Calculated properties

Task: estimate the r²SCAN result for Cu2MnTe2 (space group P-3m1).
Answer: site magnetic moment (max.) 4.43 Bohr magnetons, μ_0M_s 0.00 T and energy of the lowest non-ferromagnetic order relative to the ferromagnetic state -17.4 meV per magnetic atom

Task: estimate the r²SCAN+U result for TlFeO(CO3) (space group P6_3, hexagonal).
Answer: site magnetic moment (max.) 3.97 Bohr magnetons, μ_0M_s 0.00 T and energy of the lowest non-ferromagnetic order relative to the ferromagnetic state -130 meV per magnetic atom

Q: What does r²SCAN+rVV10 give for FeScGeSe5 (space group P-1)?
A: The site magnetic moment (max.) is 3.41 Bohr magnetons and the energy of the lowest non-ferromagnetic order relative to the ferromagnetic state is -284 meV per magnetic atom.

Q: What does r²SCAN give for Ni2Cu (space group Immm, orthorhombic)?
A: The site magnetic moment (max.) is 0.67 Bohr magnetons, the μ_0M_s is 0.45 T, the abs((N_↑ − N_↓)/(N_↑ + N_↓)) at EF is 74 % and the energy of the lowest non-ferromagnetic order relative to the ferromagnetic state is 24 meV per magnetic atom.

Task: estimate the r²SCAN result for Nb2Cr3C4 (space group R-3m, rhombohedral) (remark: the magnetic order is undecided).
Answer: site magnetic moment (max.) 2.04 Bohr magnetons, μ_0M_s 0.26 T, abs((N_↑ − N_↓)/(N_↑ + N_↓)) at EF 2 % and energy of the lowest non-ferromagnetic order relative to the ferromagnetic state -98 meV per magnetic atom

Task: estimate the r²SCAN result for Ba2HfIrO6 (space group R-3m, rhombohedral) (remark: the magnetic order is undecided).
Answer: site magnetic moment (max.) 0.14 Bohr magnetons, μ_0M_s 0.03 T, abs((N_↑ − N_↓)/(N_↑ + N_↓)) at EF 60 % and energy of the lowest non-ferromagnetic order relative to the ferromagnetic state 3 meV per magnetic atom

Q: What does r²SCAN+U give for MgNb2V2O8 (space group P2_12_12, orthorhombic)?
A: The site magnetic moment (max.) is 1.92 Bohr magnetons, the μ_0M_s is 0.00 T and the energy of the lowest non-ferromagnetic order relative to the ferromagnetic state is -223.1 meV per magnetic atom.

Q: What does PBEsol give for Ti5Fe2GeC5 (space group P4/mmm, tetragonal)?
A: The site magnetic moment (max.) is 1.49 Bohr magnetons, the μ_0M_s is 0.00 T, the abs((N_↑ − N_↓)/(N_↑ + N_↓)) at EF is 0.00 % and the energy of the lowest non-ferromagnetic order relative to the ferromagnetic state is -45 meV per magnetic atom.

Task: estimate the r²SCAN result for Gd3O4 (space group P-31m, trigonal).
Answer: site magnetic moment (max.) 6.85 Bohr magnetons, μ_0M_s 0.00 T and energy of the lowest non-ferromagnetic order relative to the ferromagnetic state -13 meV per magnetic atom

Q: What does r²SCAN+U give for Mg5Mo2O8 (space group P-3, trigonal)?
A: The site magnetic moment (max.) is 1.69 Bohr magnetons, the μ_0M_s is 0.00 T and the energy of the lowest non-ferromagnetic order relative to the ferromagnetic state is -358 meV per magnetic atom.

Q: What does HSE06 give for La3TiO6 (space group Cmc21)?
A: The site magnetic moment (max.) is 0.63 Bohr magnetons and the μ_0M_s is 0.07 T.

Q: What does r²SCAN+rVV10 give for HfFe3As4 (space group P-3m1, trigonal)?
A: The site magnetic moment (max.) is 2.66 Bohr magnetons, the μ_0M_s is 0.00 T, the abs((N_↑ − N_↓)/(N_↑ + N_↓)) at EF is 0.00 % and the energy of the lowest non-ferromagnetic order relative to the ferromagnetic state is -122.5 meV per magnetic atom.

Task: estimate the r²SCAN+rVV10 result for FeAu3As (space group I4/mmm, tetragonal).
Answer: site magnetic moment (max.) 2.55 Bohr magnetons, μ_0M_s 0.00 T, abs((N_↑ − N_↓)/(N_↑ + N_↓)) at EF 0.00 % and energy of the lowest non-ferromagnetic order relative to the ferromagnetic state -165.1 meV per magnetic atom

Q: What does r²SCAN+rVV10 give for CuAsF5 (space group P21)?
A: The site magnetic moment (max.) is 0.74 Bohr magnetons, the μ_0M_s is 0.00 T and the energy of the lowest non-ferromagnetic order relative to the ferromagnetic state is -26 meV per magnetic atom.

Task: estimate the r²SCAN result for CaLaNi4Pt6 (space group P6/mmm, hexagonal).
Answer: site magnetic moment (max.) 0.46 Bohr magnetons, μ_0M_s 0.00 T and abs((N_↑ − N_↓)/(N_↑ + N_↓)) at EF 1 %

Task: estimate the r²SCAN result for BaTiO (space group P4/nmm, tetragonal).
Answer: site magnetic moment (max.) 0.52 Bohr magnetons, μ_0M_s 0.00 T, abs((N_↑ − N_↓)/(N_↑ + N_↓)) at EF 0.00 % and energy of the lowest non-ferromagnetic order relative to the ferromagnetic state -55 meV per magnetic atom

Q: What does r²SCAN give for Ba7Gd6NiTe12 (space group R-3, rhombohedral)?
A: The site magnetic moment (max.) is 7.07 Bohr magnetons and the μ_0M_s is 0.00 T.

Q: What does r²SCAN+U give for Fe2HfO5 (space group P-1, triclinic)?
A: The site magnetic moment (max.) is 3.96 Bohr magnetons, the μ_0M_s is 0.00 T and the energy of the lowest non-ferromagnetic order relative to the ferromagnetic state is -165.2 meV per magnetic atom.

Q: What does r²SCAN give for Fe6Ir7Ga (space group R-3, rhombohedral)?
A: The site magnetic moment (max.) is 3.37 Bohr magnetons, the μ_0M_s is 0.00 T, the abs((N_↑ − N_↓)/(N_↑ + N_↓)) at EF is 0.00 % and the energy of the lowest non-ferromagnetic order relative to the ferromagnetic state is -119 meV per magnetic atom.

Task: estimate the r²SCAN+rVV10 result for FeTe2 (space group C2/m).
Answer: site magnetic moment (max.) 2.81 Bohr magnetons, μ_0M_s 0.00 T, abs((N_↑ − N_↓)/(N_↑ + N_↓)) at EF 0.00 % and energy of the lowest non-ferromagnetic order relative to the ferromagnetic state -31 meV per magnetic atom

Task: estimate the r²SCAN result for Co2GaB (space group C2/c, monoclinic) (remark: the magnetic order is undecided).
Answer: site magnetic moment (max.) 0.93 Bohr magnetons, μ_0M_s 0.00 T, abs((N_↑ − N_↓)/(N_↑ + N_↓)) at EF 0.00 % and energy of the lowest non-ferromagnetic order relative to the ferromagnetic state -9 meV per magnetic atom

Q: What does r²SCAN give for Ba2LaAg2 (space group Pmma, orthorhombic) (remark: the magnetic order is undecided)?
A: The site magnetic moment (max.) is 0.26 Bohr magnetons, the μ_0M_s is 0.00 T and the abs((N_↑ − N_↓)/(N_↑ + N_↓)) at EF is 1 %.

Task: estimate the r²SCAN result for ZrNbF6 (space group Fm-3m).
Answer: site magnetic moment (max.) 1.50 Bohr magnetons, μ_0M_s 0.00 T and energy of the lowest non-ferromagnetic order relative to the ferromagnetic state -17 meV per magnetic atom

Task: estimate the r²SCAN result for Co3WN5 (space group Cm, monoclinic).
Answer: site magnetic moment (max.) 2.05 Bohr magnetons, μ_0M_s 0.00 T, abs((N_↑ − N_↓)/(N_↑ + N_↓)) at EF 0.00 % and energy of the lowest non-ferromagnetic order relative to the ferromagnetic state -11 meV per magnetic atom

Q: What does r²SCAN give for FeNb15O11 (space group P4/mmm, tetragonal)?
A: The site magnetic moment (max.) is 2.18 Bohr magnetons, the μ_0M_s is 0.00 T, the abs((N_↑ − N_↓)/(N_↑ + N_↓)) at EF is 0.00 % and the energy of the lowest non-ferromagnetic order relative to the ferromagnetic state is -28.6 meV per magnetic atom.

Task: estimate the r²SCAN+U+rVV10 result for KFe(HAsO4)(H2AsO4)2·H2O (space group Pc, monoclinic).
Answer: site magnetic moment (max.) 4.05 Bohr magnetons, μ_0M_s 0.00 T and energy of the lowest non-ferromagnetic order relative to the ferromagnetic state -2 meV per magnetic atom

Q: What does r²SCAN+U give for Ni2ZrO4 (space group P2/c, monoclinic) (remark: the magnetic order is undecided)?
A: The site magnetic moment (max.) is 1.66 Bohr magnetons, the μ_0M_s is 0.12 T and the energy of the lowest non-ferromagnetic order relative to the ferromagnetic state is -88 meV per magnetic atom.

Task: estimate the r²SCAN+U result for HgNi3O4 (space group P6_3/mmc, hexagonal).
Answer: site magnetic moment (max.) 1.67 Bohr magnetons, μ_0M_s 0.00 T and energy of the lowest non-ferromagnetic order relative to the ferromagnetic state -69 meV per magnetic atom

Task: estimate the r²SCAN+U result for RbNiO2 (space group I-42d, tetragonal).
Answer: site magnetic moment (max.) 1.80 Bohr magnetons, μ_0M_s 0.00 T and energy of the lowest non-ferromagnetic order relative to the ferromagnetic state -217 meV per magnetic atom

Q: What does r²SCAN+U give for Pb2Fe2O5 (space group Ima2)?
A: The site magnetic moment (max.) is 3.90 Bohr magnetons, the μ_0M_s is 0.00 T and the energy of the lowest non-ferromagnetic order relative to the ferromagnetic state is -255.6 meV per magnetic atom.

Task: estimate the r²SCAN result for Ce2Al7 (space group Imma, orthorhombic).
Answer: site magnetic moment (max.) 0.81 Bohr magnetons, μ_0M_s 0.00 T, abs((N_↑ − N_↓)/(N_↑ + N_↓)) at EF 0.00 % and energy of the lowest non-ferromagnetic order relative to the ferromagnetic state -4 meV per magnetic atom

Task: estimate the r²SCAN+U+rVV10 result for Cu2OF2 (space group C2/c, monoclinic).
Answer: site magnetic moment (max.) 0.70 Bohr magnetons, μ_0M_s 0.00 T and energy of the lowest non-ferromagnetic order relative to the ferromagnetic state -32 meV per magnetic atom